First-principles data

formula & symmetry & method & formation energy [eV per atom] \\
\hline
trigonal LiSnVF$_{6}$ (lithium tin vanadium fluoride) & P312 & PBE+U & -3.01 \\